Task: estimate the LAK on r2SCAN geometries result for a Ga atom (bonded to 4 O; 3.16 Å from the defect) at an O vacancy (charge 0; the missing O was bonded to 2 In, 1 Ga and 1 Zn; nearest metals Ga at 1.4 Å, In at 2.0 Å, In at 2.2 Å, Zn at 2.6 Å and Ga at 3.2 Å) in amorphous In-Ga-Zn oxide (In:Ga:Zn = 3:1:1) (remark: such values missed their lab check; a learned potential made the glass; it may ionize in a larger cell).
Answer: ⁷¹Ga quadrupole coupling constant (C_Q) -12.4 MHz

Q: What does harmonic transition-state theory on optB88-vdW//rev-vdW-DF2 give for the reaction Rh(Cp)* → Rh* + (Cp)* on Rh(211) (remark: the same calculation in rev-vdW-DF2 missed its lab check on barriers; an adsorbate's ring lies on the surface, and has nearly left its metal)?
A: The lg(k_fwd/s⁻¹) at 200 °C is 8.1, the lg(k_fwd/s⁻¹) at 300 °C is 8.9 and the lg(k_fwd/s⁻¹) at 400 °C is 9.5.